Computed values

Task: estimate the LDA result for rock-salt YN (Fm-3m) (+0.8% biaxial strain in the (110) plane).
Answer: computed band gap 0.00 eV
As measured, unstrained YN (Fm-3m) has a band gap of 1.5 eV.

Task: estimate the mBEEF result for Mo2 Ru1 Ti2 (I4/mmm) (+2.4% uniaxial strain parallel to [100]).
Answer: computed band gap 0.00 eV

Task: estimate the TPSS result for Se3 Te1 Ti2 (P3m1).
Answer: computed band gap 0.00 eV

Q: What does HSE06 give for Fe3 In2 Si4 (Cmcm)?
A: The computed band gap is 0.00 eV.

Task: estimate the GW (G₀W₀@PBEsol) result for β-acetonitrile (C2H3N).
Answer: computed band gap 10.61 eV

Q: What does HSE06 give for Ba2Mg2As2O (I4/mmm)?
A: The computed band gap is 0.96 eV.

Q: What does r2SCAN give for Fe1 Si1 (P21/c) (+1.6% uniaxial strain parallel to [100])?
A: The computed band gap is 0.00 eV.
Measurements on unstrained Fe1 Si1 (cubic, P213) find a band gap of 0.06 eV (approximate, below 100 K; gap closes at higher temperature).

Task: estimate the HSE06 result for Al7 P1 Sb6 (I-4m2) (+1.5% uniaxial strain parallel to [100]).
Answer: computed band gap 1.35 eV